First-principles data

Q: What does harmonic transition-state theory on optB88-vdW//rev-vdW-DF2 give for the reaction Mo((CH3)3CN)2(N(CH3)2)2* → Mo(CH3C(CH2)(CH3)N)((CH3)3CN)(N(CH3)2)2* + H* on Mo(321) precovered with 7.8 H per nm² (lateral cell area: 1.67 nm²) (remark: the same calculation in rev-vdW-DF2 missed its lab check on clean surfaces' barriers; may be too fast, as any rise to the separated fragments isn't counted)?
A: The log10 of the forward rate constant in s⁻¹ at 200 °C is 6.9, the log10 of the forward rate constant in s⁻¹ at 300 °C is 7.9, the log10 of the forward rate constant in s⁻¹ at 400 °C is 8.6 and the log10 of the unblocked reaction probability per gas-surface encounter at 300 °C (no blocking by the layer) is 0.0.

Task: estimate the harmonic transition-state theory on optB88-vdW//rev-vdW-DF2 result for cleavage of hydrogen from surface-bound AlH(CH3)2, with Al(CH3)2 and H both staying adsorbed, on Ni2Al3(10-11) terminated by aluminum (remark: the same calculation in rev-vdW-DF2 missed its lab check on barriers).
Answer: log10 of the forward rate constant in s⁻¹ at 200 °C 5.6, log10 of the forward rate constant in s⁻¹ at 300 °C 6.7, log10 of the forward rate constant in s⁻¹ at 400 °C 7.5, 300 °C reverse rate constant per site at unit coverages, log10(k/s⁻¹) 8.1 and log10 of the reaction probability per incident gas molecule at 300 °C 0.0

Task: estimate the harmonic transition-state theory on r²SCAN+rVV10//rev-vdW-DF2 result for the reaction Ru(dmpd)2* → Ru(CH3C(CH)CHC(CH2)CH3)(dmpd)* + H* on Ru(0001) precovered with 0.6 dmpd per nm² (1.59 nm² cell, dmpd: 2,4-dimethylpentadienyl) (remark: the same calculation in rev-vdW-DF2 missed its lab check on clean surfaces' barriers; may be too fast, as any rise to the separated fragments isn't counted).
Answer: log10 of the forward rate constant in s⁻¹ at 200 °C 12.3, log10 of the forward rate constant in s⁻¹ at 300 °C 12.5 and log10 of the forward rate constant in s⁻¹ at 400 °C 12.7

Task: estimate the harmonic transition-state theory on optB88-vdW//rev-vdW-DF2 result for the bond-breaking step CH3OH* → CH3O* + hydrogen adatom on iridium (111) with a preadsorbed CO density of 3.9 nm⁻² (lateral cell area: 1.03 nm²) (remark: the same calculation in rev-vdW-DF2 missed its lab check on clean surfaces' barriers).
Answer: log10 of the forward rate constant in s⁻¹ at 200 °C 6.2, log10 of the forward rate constant in s⁻¹ at 300 °C 7.3, log10 of the forward rate constant in s⁻¹ at 400 °C 8.1 and 300 °C reverse rate constant per site at unit coverages, log10(k/s⁻¹) 9.3

Task: estimate the harmonic transition-state theory on r²SCAN+rVV10//rev-vdW-DF2 result for MoOCl4* → MoCl4* + O* on I-precovered, Si-terminated Mo3Si(110) (5.2 I/nm²) (lateral cell area: 1.35 nm²) (remark: the same calculation in rev-vdW-DF2 missed its lab check on clean surfaces' barriers; the layer rearranges into a higher form than its reference, and a lower one may exist; may be too fast, as any rise to the separated fragments isn't counted).
Answer: log10 of the forward rate constant in s⁻¹ at 200 °C -4.5, log10 of the forward rate constant in s⁻¹ at 300 °C -1.6, log10 of the forward rate constant in s⁻¹ at 400 °C 0.4 and log10 of the unblocked reaction probability per gas-surface encounter at 300 °C (no blocking by the layer) 0.0

Task: estimate the harmonic transition-state theory on r²SCAN+rVV10//rev-vdW-DF2 result for the reaction Al(CH3CH(CH2)CH3)(Me-amd)* → Al(CH3CH(CH2)CH3)* + Me-amd* on Al/Cu-terminated θ-CuAl2(101) (Me-amd: N,N'-dimethylacetamidinate) (remark: the same calculation in rev-vdW-DF2 missed its lab check on barriers; DFT didn't follow the whole path).
Answer: log10 of the forward rate constant in s⁻¹ at 200 °C 2.0, log10 of the forward rate constant in s⁻¹ at 300 °C 3.8, log10 of the forward rate constant in s⁻¹ at 400 °C 5.0 and 300 °C reverse rate constant per site at unit coverages, log10(k/s⁻¹) 7.4

Task: estimate the harmonic transition-state theory on rev-vdW-DF2 result for the reaction Hf(CH3)2Cp2* → Hf(CH3)2(Cp)* + (Cp)* on Hf/N-terminated HfN(100) (remark: this method missed its lab check on barriers; an adsorbed state has a lower form, perhaps behind a barrier; the saddle is mainly another motion than the bond's breaking).
Answer: log10 of the forward rate constant in s⁻¹ at 200 °C 2.4, log10 of the forward rate constant in s⁻¹ at 300 °C 4.1 and log10 of the forward rate constant in s⁻¹ at 400 °C 5.4

Task: estimate the harmonic transition-state theory on RPBE//rev-vdW-DF2 result for the reaction SiH3Cl* → SiH3* + Cl* on Si-terminated PtSi(011) (axes b < a < c) precovered with 3.8 CH2CHCH2 per nm² (lateral cell area: 1.58 nm²) (remark: the barrier may be too high, as the path starts above the reactants' lowest state; the reactant is unbound in this method, so this means little).
Answer: log10 of the forward rate constant in s⁻¹ at 200 °C -4.2, log10 of the forward rate constant in s⁻¹ at 300 °C -1.5 and log10 of the forward rate constant in s⁻¹ at 400 °C 0.4

Q: What does harmonic transition-state theory on optB88-vdW//rev-vdW-DF2 give for cleavage of iodine from surface-bound SiI2OH, with SiIOH and I both staying adsorbed, on Mo5Si3(110) terminated by silicon (remark: the same calculation in rev-vdW-DF2 missed its lab check on barriers)?
A: The log10 of the forward rate constant in s⁻¹ at 200 °C is 9.1, the log10 of the forward rate constant in s⁻¹ at 300 °C is 9.7, the log10 of the forward rate constant in s⁻¹ at 400 °C is 10.1 and the 300 °C reverse rate constant per site at unit coverages, log10(k/s⁻¹) is 1.6.

Task: estimate the harmonic transition-state theory on rev-vdW-DF2 result for hydrogen abstraction from H2O* by acac*, yielding OH* and Hacac*, on Cu(111) (Hacac: acetylacetone (enol), acac: acetylacetonate) (remark: this method missed its lab check on barriers; a lower minimum lies just before the saddle).
Answer: log10 of the forward rate constant in s⁻¹ at 200 °C, per site at unit coverages 11.4, log10 of the forward rate constant in s⁻¹ at 300 °C, per site at unit coverages 11.3 and log10 of the forward rate constant in s⁻¹ at 400 °C, per site at unit coverages 11.2

Q: What does harmonic transition-state theory on r²SCAN+rVV10//rev-vdW-DF2 give for the reaction Zr(CH3CH(CH2)CH3)F3* + H* → ZrF3* + CH3CH(CH3)CH3* on Al-terminated D023-ZrAl3(110) (remark: the same calculation in rev-vdW-DF2 missed its lab check on barriers)?
A: The log10 of the forward rate constant in s⁻¹ at 200 °C, per site at unit coverages is -1.3, the log10 of the forward rate constant in s⁻¹ at 300 °C, per site at unit coverages is 1.5, the log10 of the forward rate constant in s⁻¹ at 400 °C, per site at unit coverages is 3.4 and the 300 °C reverse rate constant per site at unit coverages, log10(k/s⁻¹) is 4.2.

Q: What does harmonic transition-state theory on RPBE//rev-vdW-DF2 give for the reaction SiClCH3* → SiCH3* + Cl* on Co/Si-terminated CoSi2(110)?
A: The log10 of the forward rate constant in s⁻¹ at 200 °C is 10.2, the log10 of the forward rate constant in s⁻¹ at 300 °C is 10.7, the log10 of the forward rate constant in s⁻¹ at 400 °C is 10.9 and the 300 °C reverse rate constant per site at unit coverages, log10(k/s⁻¹) is 7.0.

Task: estimate the harmonic transition-state theory on RPBE//rev-vdW-DF2 result for the reaction NiCl2* + SiCl3* → NiCl* + SiCl4* on Ni/Si-terminated NiSi(010) (axes b < a < c).
Answer: log10 of the forward rate constant in s⁻¹ at 200 °C, per site at unit coverages 4.5, log10 of the forward rate constant in s⁻¹ at 300 °C, per site at unit coverages 5.9, log10 of the forward rate constant in s⁻¹ at 400 °C, per site at unit coverages 6.9 and 300 °C reverse rate constant per site at unit coverages, log10(k/s⁻¹) 8.5

Task: estimate the harmonic transition-state theory on rev-vdW-DF2 result for the reaction Rh(CH2CHCHCH)(Cp)* → Rh(Cp)* + CH2CHCHCH* on Rh(100) (remark: this method missed its lab check on barriers; an adsorbate's ring lies on the surface, and has nearly left its metal; the barrier may be too low, as DFT didn't follow the whole path).
Answer: log10 of the forward rate constant in s⁻¹ at 200 °C 3.1, log10 of the forward rate constant in s⁻¹ at 300 °C 5.0 and log10 of the forward rate constant in s⁻¹ at 400 °C 6.3

Task: estimate the harmonic transition-state theory on optB88-vdW//rev-vdW-DF2 result for cleavage of adsorbed cyclo[CH(SiCl)CHCHCHCH] into adsorbed cyclopentadienyl and adsorbed SiCl on the mixed Si/Ti-terminated Ti5Si3(0001) surface (remark: the same calculation in rev-vdW-DF2 missed its lab check on barriers; the program warned about an electronic state; only an estimate, as no saddle converged).
Answer: log10 of the forward rate constant in s⁻¹ at 200 °C 13.0, log10 of the forward rate constant in s⁻¹ at 300 °C 13.1, log10 of the forward rate constant in s⁻¹ at 400 °C 13.1 and 300 °C reverse rate constant per site at unit coverages, log10(k/s⁻¹) 3.3

Q: What does harmonic transition-state theory on optB88-vdW//rev-vdW-DF2 give for the splitting of adsorbed TaBr5 into adsorbed TaBr4 and one bromine adatom on Al-terminated Al3Ta(110) with aluminum predeposited at an areal density of 17.2 atoms/nm² (lateral cell area: 1.4 nm²) (remark: the same calculation in rev-vdW-DF2 missed its lab check on clean surfaces' barriers; the saddle has no imaginary mode on a rigid slab; may be too fast, as any rise to the separated fragments isn't counted)?
A: The log10 of the forward rate constant in s⁻¹ at 200 °C is 8.4, the log10 of the forward rate constant in s⁻¹ at 300 °C is 9.1, the log10 of the forward rate constant in s⁻¹ at 400 °C is 9.5 and the log10 of the reaction probability per incident gas molecule at 300 °C is 0.0.

Q: What does harmonic transition-state theory on RPBE//rev-vdW-DF2 give for the reaction Al(CH3)2* + RhCl3* → Al(CH3)2Cl* + RhCl2* on Al/Rh-terminated RhAl(110) (remark: close to its periodic image, so may depend on the cell's size; no saddle, as the path falls straight to the products)?
A: The log10 of the forward rate constant in s⁻¹ at 200 °C, per site at unit coverages is 9.3, the log10 of the forward rate constant in s⁻¹ at 300 °C, per site at unit coverages is 9.7, the log10 of the forward rate constant in s⁻¹ at 400 °C, per site at unit coverages is 10.1 and the 300 °C reverse rate constant per site at unit coverages, log10(k/s⁻¹) is 1.2.

Task: estimate the harmonic transition-state theory on RPBE//rev-vdW-DF2 result for CFO* → CO* + F* on Pt(111).
Answer: log10 of the forward rate constant in s⁻¹ at 200 °C 8.6, log10 of the forward rate constant in s⁻¹ at 300 °C 9.3, log10 of the forward rate constant in s⁻¹ at 400 °C 9.8 and 300 °C reverse rate constant per site at unit coverages, log10(k/s⁻¹) 8.6

Q: What does harmonic transition-state theory on optB88-vdW//rev-vdW-DF2 give for the reaction AlCl3* + NiCl2* → AlCl4* + NiCl* on Al-terminated NiAl(100) (remark: the same calculation in rev-vdW-DF2 missed its lab check on barriers; close to its periodic image, so may depend on the cell's size)?
A: The log10 of the forward rate constant in s⁻¹ at 200 °C, per site at unit coverages is 4.4, the log10 of the forward rate constant in s⁻¹ at 300 °C, per site at unit coverages is 5.9, the log10 of the forward rate constant in s⁻¹ at 400 °C, per site at unit coverages is 6.9 and the 300 °C reverse rate constant per site at unit coverages, log10(k/s⁻¹) is 8.1.

Q: What does harmonic transition-state theory on r²SCAN+rVV10//rev-vdW-DF2 give for F transfer from adsorbed MoF3 to the Mo/Si-terminated tetragonal MoSi2(110) surface to give MoF2* and F* (remark: the same calculation in rev-vdW-DF2 missed its lab check on barriers)?
A: The log10 of the forward rate constant in s⁻¹ at 200 °C is 3.2, the log10 of the forward rate constant in s⁻¹ at 300 °C is 4.8, the log10 of the forward rate constant in s⁻¹ at 400 °C is 5.9 and the 300 °C reverse rate constant per site at unit coverages, log10(k/s⁻¹) is 7.1.

Task: estimate the harmonic transition-state theory on r²SCAN+rVV10//rev-vdW-DF2 result for the reaction Al(N(CH3)2)I* → Al(N(CH3)2)* + I* on Al/Cu-terminated η2-CuAl(001) (axes b < c < a) (remark: the same calculation in rev-vdW-DF2 missed its lab check on barriers).
Answer: log10 of the forward rate constant in s⁻¹ at 200 °C 7.1, log10 of the forward rate constant in s⁻¹ at 300 °C 8.0, log10 of the forward rate constant in s⁻¹ at 400 °C 8.7 and 300 °C reverse rate constant per site at unit coverages, log10(k/s⁻¹) 9.4

Task: estimate the harmonic transition-state theory on RPBE//rev-vdW-DF2 result for the reaction Nb(CH3)3Cl2* → Nb(CH3)2Cl2* + CH3* on Si-terminated NbSi2(10-12) precovered with 9.8 H per nm² (1.53 nm² cell) (remark: the layer rearranges into a higher form than its reference, and a lower one may exist; may be too fast, as any rise to the separated fragments isn't counted; the reactant is unbound in this method, so this means little).
Answer: log10 of the forward rate constant in s⁻¹ at 200 °C 12.1, log10 of the forward rate constant in s⁻¹ at 300 °C 12.3 and log10 of the forward rate constant in s⁻¹ at 400 °C 12.5

Task: estimate the harmonic transition-state theory on RPBE//rev-vdW-DF2 result for the reaction Ti(CH3)2Cp2* → Ti(CH2)(CH3)Cp2* + H* on Si-terminated C54-TiSi2(111) precovered with 13.2 H per nm² (lateral cell area: 1.82 nm²) (remark: the surface itself rearranges; the layer rearranges into a lower form than its reference; the layer has a lower arrangement that the search missed; the barrier may be too high, as the path starts above the reactants' lowest state; counts from the reactant's rearranged layer; the top may be too high, as its layer is in a higher form than the reactant's; the search may have missed a lower arrangement of the layer; may include a further rebuilding of the surface; only an estimate, as no saddle converged; may be too fast, as any rise to the separated fragments isn't counted; the reactant is unbound in this method, so this means little).
Answer: log10 of the forward rate constant in s⁻¹ at 200 °C -10.1, log10 of the forward rate constant in s⁻¹ at 300 °C -6.1 and log10 of the forward rate constant in s⁻¹ at 400 °C -3.4

Task: estimate the harmonic transition-state theory on r²SCAN+rVV10//rev-vdW-DF2 result for EtCp release from Al(CH3CH(CH2)CH3)2(EtCp)* to Al(CH3CH(CH2)CH3)2* on RuAl(110) terminated by both Al and Ru, with the EtCp remaining adsorbed as EtCp* (remark: the same calculation in rev-vdW-DF2 missed its lab check on barriers; an adsorbate's ring lies on the surface, and has nearly left its metal; the slab's lower magnetic state isn't used).
Answer: log10 of the forward rate constant in s⁻¹ at 200 °C 9.5, log10 of the forward rate constant in s⁻¹ at 300 °C 10.3 and log10 of the forward rate constant in s⁻¹ at 400 °C 10.8

Task: estimate the harmonic transition-state theory on rev-vdW-DF2 result for the surface step IrCl(CO)3(ads) → IrCl(CO)2(ads) + CO(ads) on Al/Ir-terminated IrAl(110) with a preadsorbed CH3CH(CH2)CH3 coverage of 2.0 nm⁻² (lateral cell area: 1.02 nm²) (remark: this method missed its lab check on clean surfaces' barriers; a bond is so stretched that an adsorbate may be little more than its pieces; an adsorbed state may be short-lived; it may split as it lands; may be too fast, as any rise to the separated fragments isn't counted; further bonds break past the saddle).
Answer: log10 of the forward rate constant in s⁻¹ at 200 °C 8.8, log10 of the forward rate constant in s⁻¹ at 300 °C 9.6 and log10 of the forward rate constant in s⁻¹ at 400 °C 10.1

Task: estimate the harmonic transition-state theory on r²SCAN+rVV10//rev-vdW-DF2 result for the reaction acac* + H2O2* → Hacac* + OOH* on Co(0001) (Hacac: acetylacetone (enol), acac: acetylacetonate) (remark: the same calculation in rev-vdW-DF2 missed its lab check on barriers; its magnetic state may differ from rev-vdW-DF2's; only an estimate, as no saddle converged; a reactant or product has no intact minimum; further bonds break past the saddle).
Answer: log10 of the forward rate constant in s⁻¹ at 200 °C, per site at unit coverages 4.8, log10 of the forward rate constant in s⁻¹ at 300 °C, per site at unit coverages 5.9 and log10 of the forward rate constant in s⁻¹ at 400 °C, per site at unit coverages 6.8

Q: What does harmonic transition-state theory on optB88-vdW//rev-vdW-DF2 give for the elementary step Al(C2H5)2(Cp)* -> Al(C2H5)2* + (Cp)* on the Al/Sc-terminated Al3Sc(111) slab (remark: the same calculation in rev-vdW-DF2 missed its lab check on barriers; an adsorbate's ring lies on the surface, and has nearly left its metal)?
A: The log10 of the forward rate constant in s⁻¹ at 200 °C is 12.4, the log10 of the forward rate constant in s⁻¹ at 300 °C is 12.6 and the log10 of the forward rate constant in s⁻¹ at 400 °C is 12.8.

Q: What does harmonic transition-state theory on rev-vdW-DF2 give for SiH2I2* → SiH2I* + I* on Br-precovered, Si-terminated TaSi2(10-12) (7.9 Br/nm²) (lateral cell area: 1.53 nm²) (remark: this method missed its lab check on clean surfaces' barriers; the surface itself rearranges; an adsorbed state may be short-lived; it may split as it lands; the layer has a lower arrangement that the search missed; the layer rearranges into a higher form than its reference, and a lower one may exist; may include a further rebuilding of the surface; only an estimate, as no saddle converged)?
A: The log10 of the forward rate constant in s⁻¹ at 200 °C is -13.9, the log10 of the forward rate constant in s⁻¹ at 300 °C is -9.4 and the log10 of the forward rate constant in s⁻¹ at 400 °C is -6.3.

Q: What does harmonic transition-state theory on RPBE//rev-vdW-DF2 give for the splitting of adsorbed Ti(CH3)Cl3 into adsorbed Ti(CH3)Cl2 and one chlorine adatom on Al-terminated Al3Ti(110) with aluminum predeposited at an areal density of 17.1 atoms/nm² (lateral cell area: 1.4 nm²) (remark: DFT didn't follow the whole path; may be too fast, as any rise to the separated fragments isn't counted; the reactant is unbound in this method, so this means little)?
A: The log10 of the forward rate constant in s⁻¹ at 200 °C is 7.6, the log10 of the forward rate constant in s⁻¹ at 300 °C is 8.3 and the log10 of the forward rate constant in s⁻¹ at 400 °C is 8.8.

Q: What does harmonic transition-state theory on rev-vdW-DF2 give for the reaction SiHCl3* → SiCl3* + H* on Si-terminated MnP-type RhSi(011) (axes b < a < c) precovered with 7.6 Cl per nm² (lateral cell area: 1.58 nm²) (remark: this method missed its lab check on clean surfaces' barriers; the layer rearranges into a higher form than its reference, and a lower one may exist; may be too fast, as any rise to the separated fragments isn't counted)?
A: The log10 of the forward rate constant in s⁻¹ at 200 °C is 1.2, the log10 of the forward rate constant in s⁻¹ at 300 °C is 2.9, the log10 of the forward rate constant in s⁻¹ at 400 °C is 4.1 and the log10 of the unblocked reaction probability per gas-surface encounter at 300 °C (no blocking by the layer) is -10.6.